Crystal & Symmetry & Method & Result \\
\hline
TaNb6W3 & P2_1/m & DFT-r2SCAN & nearest neighbours (Nb–W) 2.77 Å; nearest neighbours (Nb–Nb) 2.82 Å; nearest neighbours (Ta–Nb) 2.83 Å \\
KBiMnBr6 & P-31c & r²SCAN+U+rVV10 & nearest neighbours (Mn–Br) 2.70 Å; nearest neighbours (Bi–Br) 2.87 Å; nearest neighbours (K–Br) 3.22 Å \\
SbTe2 & P-3m1 & r²SCAN+rVV10 & nearest neighbours (Sb–Te) 3.02 Å \\
Y2Sc3Si4 & P2_1/c & DFT-r2SCAN & nearest neighbours (Si–Si) 2.53 Å; nearest neighbours (Sc–Si) 2.72 Å; nearest neighbours (Y–Si) 2.93 Å \\
Rb2CuHgCl5 & Cmc2_1 & r²SCAN+rVV10 & nearest neighbours (Cu–Cl) 2.23 Å; nearest neighbours (Hg–Cl) 2.54 Å; nearest neighbours (Rb–Cl) 3.15 Å \\
ZrFe3Si2 & C2/m & DFT-r2SCAN & nearest neighbours (Fe–Si) 2.24 Å; nearest neighbours (Fe–Fe) 2.42 Å; nearest neighbours (Zr–Si) 2.82 Å \\
Zr4AlGe & I422 & DFT-r2SCAN & nearest neighbours (Al–Ge) 2.70 Å; nearest neighbours (Zr–Al) 2.89 Å \\
Cu6FeO8 & Fm-3m & r²SCAN+U & nearest neighbours (Cu–O) 1.89 Å; nearest neighbours (Fe–O) 2.18 Å \\
K2SrNpCl8 & P2/m & r²SCAN+rVV10 & nearest neighbours (Np–Cl) 2.69 Å; nearest neighbours (Sr–Cl) 2.94 Å; nearest neighbours (K–Cl) 3.06 Å \\
ScRuCuIn & Pmmm & DFT-r2SCAN & nearest neighbours (Cu–In) 2.71 Å; nearest neighbours (Sc–Ru) 2.71 Å \\
CoGe13Si17P & P1 & DFT-r2SCAN & nearest neighbours (Ge–Si) 2.38 Å \\
Pb2MgNpO6 & C2/m & r²SCAN+U & nearest neighbours (Np–O) 1.97 Å; nearest neighbours (Mg–O) 2.11 Å; nearest neighbours (Pb–O) 2.53 Å \\